Crystal	Symmetry	Theory	Result
rhombohedral KZn4Sb3O12	No. 146	r2SCAN meta-GGA	valence-band separation E_v1 − E_v2 0.00 eV
triclinic C11H11IN2O2	No. 2	r2SCAN+rVV10	shortest H–N distance 1.03 Å; shortest C–H distance 1.08 Å; shortest C–O distance 1.23 Å; nearest-neighbour spacing d(N–N) 1.29 Å; shortest C–N distance 1.33 Å; nearest-neighbour spacing d(C–C) 1.38 Å